Simulation summary

HSE06-D3(BJ)//r2SCAN+rVV10 predicts that the reaction O-H* + O-BF2* → (O)2BF* + HF (later ligand exchange; following O-H* + BF3 → O-BF2* + HF; the grafted B is bonded to one O and one OH of the surface) on a-SiO2 slab with a surface OH concentration of 4.1 per nm² (1.45 nm² cell) (remark: one patch of a glass that a learned potential made) has a calculated gap of the thin slab with its surface states (before the step) of 7.47 eV, a highest occupied level of the slab (before the step, relative to vacuum) of -9.83 eV, a lowest unoccupied level of the slab (before the step, relative to vacuum) of -2.36 eV, a calculated gap of the thin slab with its surface states (at the transition state) of 7.32 eV, a calculated gap of the thin slab with its surface states (after the step, with any gaseous product gone) of 7.44 eV and a highest occupied level of the slab (after the step, with any gaseous product gone, relative to vacuum) of -9.06 eV.
HSE06-D3(BJ)//r2SCAN+rVV10 gives the etch step (*Ge)GeBr3 + HCl(g) → *GeH + GeBr3Cl(g) (HCl breaking the last Ge-Ge back bond; once the site has reacted with 2 Br2) on Ge(100)-(2×1), with one Br on each dimer atom (1.28 nm² cell) (remark: includes the strain of a crowded layer; its k-points omit Γ, so the gap may be too wide; other bonds change too; the saddle covers only a later part of the step) a calculated gap of the thin slab with its surface states (at the transition state) of 1.36 eV.
HSE06-D3(BJ)//r2SCAN+rVV10 predicts that the etch step (*N)2(*NH)SiCl + HF(g) + H2O(g) → (*N)2SiClF···*NH2 + H2O(g) (HF adding across the Si-N back bond (to *NH), with H2O as the proton's relay) on NH2/NH-terminated β-Si3N4(0001) (6.0 NH2/nm², 6.0 NH/nm²) (1.50 nm² cell) has a calculated gap of the thin slab with its surface states (before the step) of 4.36 eV, a highest occupied level of the slab (before the step, relative to vacuum) of -5.13 eV and a lowest unoccupied level of the slab (before the step, relative to vacuum) of -0.77 eV.
HSE06-D3(BJ)//r2SCAN+rVV10 predicts that the etch step (*Si)2(*SiH)Si• + Cl2(g) → (*Si)2(*SiH)SiCl + Cl(g) (the dangling bond taking Cl from Cl2) on (2×1)-reconstructed Si(100) surface with each dimer atom capped by a single H (1.18 nm² cell) (remark: its k-points omit Γ, so the gap may be too wide) has a calculated gap of the thin slab with its surface states (before the step) of 1.48 eV, a highest occupied level of the slab (before the step, relative to vacuum) of -5.30 eV and a lowest unoccupied level of the slab (before the step, relative to vacuum) of -3.83 eV.
HSE06-D3(BJ)//r2SCAN+rVV10 gives the reaction BCl* → B* + Cl* (decomposition of an adsorbed fragment; the group's Cl moves to a surface Ge atom that is two bonds from its site) bridging the two atoms of one dimer (Ge and Ge) on otherwise clean Si(001)-2×1, with its top layer of Ge (2.36 nm² cell) (remark: a state with two lone dangling bonds may have a lower, spin-polarized form; its k-points omit Γ, so the gap may be too wide; the reference surface isn't in its lowest form) a calculated gap of the thin slab with its surface states (with the products adsorbed) of 1.25 eV.
HSE06-D3(BJ)//r2SCAN+rVV10 predicts that the reaction O-H* + (O)2WF4* → (O)3WF3* + HF (later ligand exchange; following O-H* + WF6 → O-WF5* + HF and then O-H* + O-WF5* → (O)2WF4* + HF; the grafted W is bonded to two O and one OH of the surface) on (0001) surface of α-Al2O3, hydroxylated with 15.3 bridging OH per nm² (1.37 nm² cell) has a calculated gap of the thin slab with its surface states (before the step) of 4.32 eV, a highest occupied level of the slab (before the step, relative to vacuum) of -7.56 eV, a lowest unoccupied level of the slab (before the step, relative to vacuum) of -3.24 eV, a calculated gap of the thin slab with its surface states (after the step, with any gaseous product gone) of 4.55 eV, a highest occupied level of the slab (after the step, with any gaseous product gone, relative to vacuum) of -7.61 eV and a lowest unoccupied level of the slab (after the step, with any gaseous product gone, relative to vacuum) of -3.06 eV.
HSE06-D3(BJ)//r2SCAN+rVV10 gives the etch step (*N)(*O)2SiF + H2O(g) → (*N)(*O)SiF(OH) + *OH (H2O breaking the Si-O back bond) on a-Si2N2O (1.7 NH2 nm⁻², 3.4 OH nm⁻², 3.4 NH nm⁻²) (at the Si that starts bonded to F at 1.59, O at 1.62, O at 1.62 and N at 1.70 Å, whose 1.62 Å bond breaks, 1.18 nm² cell) (remark: its edge-sharing tetrahedra may be unusually reactive; one patch of a glass that a learned potential made; one site of one small amorphous model; the surface is metastable, as it has a lower form) a calculated gap of the thin slab with its surface states (with the products adsorbed) of 5.32 eV.